Simulation summary

We ran linear response in PBEsol, with spin-orbit coupling on LiIrGa2 (Fm-3m) and found that its electron-phonon coupling λ, with spin-orbit coupling is 0.80.
When ordered Ta<sub>0.5</sub>Nb<sub>0.5</sub> (Pm-3m) is calculated with linear response in PBEsol, with spin-orbit coupling, the electron-phonon coupling λ, with spin-orbit coupling is 1.09.